crystal  symmetry  theory  remark  enthalpy of mixing ΔH_mix from the P-62m end members Pd2Si and Ni2Si [meV atom⁻¹]
NiPd5Si3  #38  r2SCAN  doubtful: the cell and its end members may not have kept one structure  54.57